At the r²SCAN level, CaMgMn2Ge2 (space group P4mm) shows a mean atomic volume of 19.6 Å³ per atom. At the a learned potential, on a structure that the potential relaxed and DFT didn't level, Ti3Mn2In3 (space group P-62m) shows a mean atomic volume of the structure optimised with a machine-learned potential and not with DFT of 17.46 Å³ per atom, an E_f (MLIP energy and geometry, not DFT-relaxed) of -0.126 eV per atom and a ΔE_MLIP vs. competing phases (MLIP-relaxed, not DFT-relaxed) of 94 meV atom⁻¹. According to r²SCAN+rVV10, the (001) surface of Na(H2S)(SeH) (space group C2/m) has a specific surface energy of 0.15 J/m2. At the r²SCAN level, Y2In3N5 (space group R3m) shows a D_calc of 6.37 g/cc, a decomposition energy (negative if stable) of 81 meV atom⁻¹ and a cohesive energy of 4.70 eV per atom. According to r²SCAN, rhombohedral Cr18Ta7Ti3V2 (space group No. 160) has a mean atomic volume of 13.6 Å³ per atom. According to r²SCAN, rhombohedral BF3Mo2O3 (space group No. 155) has a compression modulus of 139 GPa. At the r²SCAN level, orthorhombic Se4Sr2Zr (space group No. 61) shows a formation enthalpy of -1.96 eV per atom. According to r²SCAN, Ni3Ga2Ge (space group Imma) has a magnetic moment of 0.00 μ_B/atom. At the r²SCAN level, the monoclinic Al2O7SiSr2(101) surface (space group No. 4) shows an ionization potential of 5.32 eV. According to r²SCAN+rVV10, orthorhombic Cd2O5Sc2 (space group No. 55) has a D_calc of 6.01 g/cc, a decomposition energy (negative if stable) of 54 meV atom⁻¹ and a cohesive energy of 5.52 eV per atom. According to r²SCAN+rVV10, hexagonal HgPRb2 (space group No. 194) has a magnetic moment of 0.00 μ_B/atom. According to HSE06, K8Ag2MoS8 (space group P2/c) has a calculated direct band gap of 1.35 eV and a calculated Eg (with SOC) of 1.27 eV. According to r²SCAN+U, FeO (space group I4/mmm) has a magnetic moment of 0.00 μ_B/atom. According to GGA-PBEsol, the rhombohedral HfN(01-15) surface (space group No. 166) has a specific surface energy of 2.06 J/m2. According to r²SCAN+rVV10, Pt2In2Te5 (space group C2/m) has a mean atomic volume of 28.6 Å³ per atom. At the AMSET (on r²SCAN's bands) level, monoclinic AcBi2KNa2Se6 (space group No. 12) (light: 520, lifetime: 1, gap: HSE06, bands: semilocal) shows an electron mobility in the cell of 4.7 cm²/(V s) and a hole mobility in the cell of 4.2 cm²/(V s). At the r²SCAN+U level, Sr2CrRuO6 (space group P4/mcc) shows a magnetic moment of 0.00 μ_B/atom. According to r²SCAN+rVV10, hexagonal ordered LaSb0.8P0.2 (space group No. 194) has a D_calc of 6.00 g/cc, a decomposition energy (negative if stable) of 83 meV atom⁻¹, a cohesive energy of 5.08 eV per atom and a DOS at EF of 0.05 per eV per atom. According to HSE06, SrNiF6 (space group R-3) has a formation enthalpy of -2.58 eV per atom. According to r²SCAN, orthorhombic CuSi2 (space group No. 51) has a D_calc of 3.98 g/cc, a decomposition energy (negative if stable) of 46 meV atom⁻¹ and a DOS at EF of 0.12 per eV per atom. At the HSE06 level, Fe2O(AsO4) (space group C2/c) shows a mean atomic volume of 12.0 Å³ per atom. According to SCAN, cubic CaF6Zr (space group No. 225) has a formation enthalpy of -4.13 eV per atom. According to r²SCAN, cubic GeNi2V3 (space group No. 227) has a mean atomic volume of 12.9 Å³ per atom. According to r²SCAN+U+rVV10, Ni4Al2O7 (space group P-3m1) has a D_calc of 5.29 g/cc and a decomposition energy (negative if stable) of 99 meV atom⁻¹. According to r²SCAN, Sc16RuGa6Al9 (space group Fm-3m) has a compression modulus of 86 GPa. At the r²SCAN+U level, cubic AlO6V3 (space group No. 206) shows a formation enthalpy of -2.72 eV per atom. At the r²SCAN level, K3Ti2NH3OF15 (space group P1) shows a magnetic moment of 0.00 μ_B/atom. According to r²SCAN, NdTi5Sb (space group I4mm) has a D_calc of 5.81 g/cc, a decomposition energy (negative if stable) of 273 meV atom⁻¹ and a DOS at EF of 0.83 per eV per atom. At the r²SCAN level, orthorhombic BaCrMoTe4 (space group No. 62) shows a formation enthalpy of -0.76 eV per atom. According to r²SCAN, orthorhombic B4FeMn (space group No. 65) has a compression modulus of 209 GPa. At the r²SCAN+rVV10 level, CuPd2F6 (space group P21/c) shows a mean atomic volume of 12.9 Å³ per atom. According to HSE06, orthorhombic O3SrZr (space group No. 62) has a calculated Eg of 5.31 eV.